Simulation summary

HISS gives Ba4Zn3 (space group No. 166) a density of states within about 0.4 eV of the Fermi level of 0.870 states/eV per atom. PET-MAD-S 1.6 (machine-learned potential) predicts that LaRh2Si2 (space group No. 139) has a formation energy of -1.2 eV/atom. DFT-PBEsol predicts that a neutral Sc interstitial in Sc5Ni2Bi (space group I4/mcm) (32-atom cell) has a density of states within about 0.4 eV of the Fermi level of 1.091 states/eV per atom. PET-OMat-S (machine-learned potential) gives La4ZrSc3Bi2Sb2 (space group No. 5) a formation energy of -0.7 eV/atom.